First-principles data

SrCu2GeSe4 [Ama2], neutral Cu vacancy, Cu-rich | DFT-r2SCAN | formation energy: 0.1 eV
Ca2AgZn [P4/mmm, no. 123], neutral vacancy on the Zn sublattice (V_Zn), at the Zn-rich extreme | r2SCAN+rVV10 | formation energy: 0.7 eV
AlZr4Se8 [F-43m, no. 216], neutral vacancy on the Se sublattice (V_Se), at the Se-rich extreme | DFT-r2SCAN | formation energy: 3.5 eV
Sr2SiS4 [P2_1/m, no. 11], neutral vacancy on the Si sublattice (V_Si), at the Si-rich extreme | r2SCAN+rVV10 | formation energy: 4.8 eV
Cu2CdSnTe2S2 [C2, no. 5], neutral vacancy on the Cu sublattice (V_Cu), at the Cu-rich extreme | r2SCAN+rVV10 | formation energy: 0.4 eV
LaSbTe [P4/nmm, no. 129], neutral vacancy on the Te sublattice (V_Te), at the Te-rich extreme | r2SCAN+rVV10 | formation energy: 2.5 eV
La3Rh2 [R-3], neutral Rh vacancy, Rh-rich | DFT-r2SCAN | formation energy: 1.7 eV
Mg3Ni4Si4 [Immm], neutral Ni vacancy, Ni-rich | DFT-r2SCAN | formation energy: 2.1 eV